Simulation summary

Compound & Space group & System & Method & Remark & Result \\
\hline
monoclinic HfO$_2$ & - & Br$_{O}$ defect, Wyckoff 4e, x = 0.43, y = 0.17, z = 0.66 & r2SCAN with HSE06 band edges & - & zero-phonon line energy E$_{ZPL}$ for capture of a hole by the defect with charge 0 4.96 eV; d$_{FC}$ (hole capture, initial charge state 0) 0.81 eV; avg. phonon energy (h⁺ capture at q = 0) 64 meV; Huang–Rhys factor (lower bound) for hole capture in the 0 charge state 12.7; classical barrier for nonradiative hole capture in charge state 0 5.33 eV; peak emission energy E$_{em}$ for hole capture at charge 0 (if radiative) 4.15 eV \\
columbite-type MgV$_2$O$_6$ & Pbcn & Mg$_{i}$ defect & r2SCAN with HSE06 band edges & further charges may be stable & zero-phonon line energy E$_{ZPL}$ for capture of a hole by the defect with charge +1 2.45 eV; d$_{FC}$ (hole capture, initial charge state +1) 0.40 eV; avg. phonon energy (h⁺ capture at q = +1) 83 meV; Huang–Rhys factor (lower bound) for hole capture in the +1 charge state 4.8; classical barrier for nonradiative hole capture in charge state +1 2.63 eV; peak emission energy E$_{em}$ for hole capture at charge +1 (if radiative) 2.05 eV \\